Within HSE06 on r2SCAN+rVV10 geometries, antipolar orthorhombic (Pbca) Hf0.75Zr0.25O2 with Ba on 3.12% of the cation sites and compensating vacancies on 1.56% of the O sites (stress-free, one quasi-random Hf23Zr8BaO63 cell) (remark: not checked against measurements) is found to have a calculated band-gap energy (counting any defect levels) of 5.65 eV.